{"compound": "iridium(110) grown on tin sesquisulfide (101)", "method": "r²SCAN+rVV10", "remark": "this method failed a lab check: work of separation", "work of separation W_sep [J m⁻²]": 2.74}
{"compound": "magnesium sulfide (100) on yttrium chromite (100), coincidence cell 3", "method": "r²SCAN+rVV10 with HSE06 band edges", "valence band offset (MgS relative to YCrO3) [eV]": 0.965, "conduction band offset (MgS relative to YCrO3) [eV]": 0.367}
{"compound": "palladium diarsenide (100) grown on potassium uranate (001)", "method": "r²SCAN+rVV10", "shortest interatomic distance across the interface [angstrom]": 2.90, "interface dipole [eV]": 1.46}
{"compound": "Y5ZrN6", "space_group": "C2/m", "method": "DFT-r2SCAN", "modulus of elasticity in tension [GPa]": 330}
{"compound": "ErSb on In2AsP(001)", "method": "r²SCAN with HSE06 band edges", "remark": "this method failed a lab check: a barrier's change between two contacts on one III–V crystal; this method failed a lab check: a barrier's change between two nitrides or other such compounds on Si or Ge; 4f levels left out", "Schottky barrier Φn [eV]": -0.560, "Schottky barrier Φp [eV]": 1.31}
{"compound": "P-31m Ta2N(10-10) on P21 HfZrO4(001) [ferroelectric hafnia (100)]", "method": "r²SCAN+rVV10", "shortest interatomic distance across the interface [angstrom]": 2.07, "interface dipole [eV]": -0.157}
{"compound": "magnesium oxide (100) grown on arsenic telluride (100)", "method": "r²SCAN+rVV10", "work of separation W_sep [J m⁻²]": 0.224, "shortest interatomic distance across the interface [angstrom]": 3.33, "interface dipole [eV]": -0.199}
{"compound": "P63/mmc Er(0001) on Fm-3m PbSe(100)", "method": "r²SCAN+rVV10", "shortest interatomic distance across the interface [angstrom]": 2.80, "interface dipole [eV]": -1.07}
{"compound": "iron(110) deposited on copper gallium diselenide (110)", "method": "r²SCAN+rVV10 with HSE06 band edges", "remark": "this method failed a lab check: a barrier's change between two metals on one substrate", "Schottky barrier Φn [eV]": 0.115, "Schottky barrier Φp [eV]": 1.25}
{"compound": "WSi2N4 on ZrNBr", "method": "r²SCAN+rVV10 with HSE06 band edges", "conduction band offset (WSi2N4 relative to ZrNBr) [eV]": 1.49}
{"compound": "rock-salt niobium nitride (100) grown on hafnium disulfide (0001)", "method": "r²SCAN+rVV10", "shortest interatomic distance across the interface [angstrom]": 2.67, "interface dipole [eV]": -2.03}
{"compound": "amorphous SiO2/HfO2 with an oxide layer of 50% Na and 50% V", "method": "DFT-r2SCAN", "remark": "a learned potential made the glass", "threshold voltage shift [V]": -1.17, "additional thickness [angstrom]": 2.62, "relative energy per cation (crystalline oxide = 0) [eV]": -0.972}